First-principles data

Cs4NbAsS3 [P1] was studied in HSE06+D3, where its ΔE_f equals -1.18 eV atom⁻¹.